Calculations on an N dangling bond (backed by two Si) near the interface of Si3N4 on the polar faces of Al0.25Ga0.75N (3.3 Å into the amorphous Si3N4 from interface 1, the metal face, (0001), of Al0.25Ga0.75N against Si3N4) with HSE06 (remark: one site in one model; the glass itself may hold the carrier; the defect moves or rebonds away from this site; this method missed its lab check; includes rebonding) yield a vertical trap level above EV of Al0.25Ga0.75N, charge state 0 → -1 of 2.74 eV and a total mass-weighted displacement, 0/-1 of 5.2 amu^½ Å.